| formula | space group | case | functional | result |
|---|---|---|---|---|
| W2Co3Ir | R-3m | - | PBEsol | volume 12.5 Å³ per atom |
| InGaN2 | P-4m2 | Sn substituting for In, under -0.5% of biaxial strain in the (001) plane (on the ordered crystal's own axes), 1 in 8 | PBEsol | lattice constant a 3.320 Å; lattice constant c 4.826 Å; mean distance from the doped site to its 4 nearest neighbours 2.085 Å; change in volume per atom 0.337 % |
| ordered Sr₀.₆Ca₀.₄O | C2/m | - | rigid-ion Morse (force field) | volume 15.6 Å³ per atom |
| Ge3 H1 | - | free-standing 2D crystal | HSE06 | calculated band gap 0.76 eV |